compound & system & method & remark & result \\
\hline
hydroxyl-terminated monoclinic HfO$_{2}$(-111) with 2.3 terminal and 2.3 bridged OH per nm² & band of the bend of OH bonded to two Hf (the higher in wavenumber of 2 such; 2 modes per cell) at the reacting site before the step O-H* + MoOCl4 → O-MoOCl3* + HCl, 1.3 nm² cell & r²SCAN+rVV10 & not checked against measurements; other bonds also changed, which the equation doesn't show & infrared band strength per cell for out-of-plane polarisation 2.0 km/mol \\
luzonite Ga$_{0.75}$Al$_{0.25}$As & strontium on the aluminum site, an ordered alloy & DD-RSH-CAM & not converged with the cell's size; a lower state may be missing; a charge may not be stable; this method missed its lab check & (+/0) charge transition level above the VBM 0.11 eV; (+/0) charge transition level below the CBM 1.78 eV \\
TS2 for the aqueous acid hydrolysis of the Si-N bond in the Si(NH$_{2}$)$_{2}$(OH)-NHSiH$_{3}$ silicon nitride cluster by H$_{3}$O⁺ & 6 further explicit waters, etchant at 1 mol/L, associative path; at this point: 2 H transfers & ωB97M-V/SMD//B3LYP-D4 & - & Wiberg index of the scissile Si–N bond to the leaving group 0.77; intrinsic atomic orbital partial charge on the central silicon atom 1.77 e; IAO partial charge of the leaving nitrogen atom -1.19 e \\
wurtzite AlN & lithium on the aluminum site adjacent to beryllium on the aluminum site, in its lowest form at each charge & DD-r²SCAN & not checked against measurements & lowest of the three principal elastic dipole components, charge -1, Fermi level pinned to the VBM (positive = lattice dilation) -7.9 eV; intermediate principal component of the defect elastic dipole in charge state -1, Fermi energy at the valence-band maximum, positive for a defect that expands the host 4.0 eV; elastic dipole tensor, max. principal value (q = -1, E$_{F}$ at VBM, > 0 for expansion) 6.1 eV \\
Ru substituted for one Si atom 5.4 Å below the Si-terminated C49-TiSi$_{2}$(021) surface & axes a < c < b & rev-vdW-DF2 & the real surface would probably be partly covered by its own adatoms & height h of Ru above the top atoms of the bare surface -5.64 angstrom; displacement Δr of Ru from its nominal lattice site 0.53 angstrom; distance from the ruthenium atom to its nearest silicon neighbor 2.50 angstrom; distance from the ruthenium atom to its nearest titanium neighbor 2.62 angstrom; Ru Bader charge -0.89 e; maximum host-atom displacement 0.32 angstrom \\
β-Si$_{3}$N$_{4}$ & hafnium on the silicon site adjacent to germanium on the silicon site, net spin 1 μB at charge -1 and 0 μB at charge -2, in a metastable form at charge -1 & r²SCAN & it has rearranged away from the named sites; one charge is never the lowest (negative U) & generalized coordinate change ΔQ, charge states -1/-2 15.43 amu^½ Å; largest atomic displacement between the -1 and -2 charge states 1.07 angstrom \\
bare MgO(100) surface & ligand transfer O* + NbCl5 → O-NbCl4* + Cl*, which hands Cl to a top Mg atom (originally bonded to 5 O), 1.41 nm² cell & r²SCAN+rVV10 & not checked against measurements & pre-reaction adsorption energy, negative for a bound state -2.69 eV \\
α-cristobalite SiO2(101) with 4.9 single silanols per nm² & band of the Si-O stretch of O bonded to Hf and Si (mixed with the Hf-O stretch of O bonded to Hf and Si; one mode per cell) at the reacting site before the step O-HfCl3* + Me2NNH2 → O-HfCl2(NHNMe2)* + HCl (earlier: HfCl4 binds at O-H and loses Cl as HCl), 1.6 nm² cell & rev-vdW-DF2 & not checked against measurements & infrared band strength per cell for out-of-plane polarisation 410 km/mol \\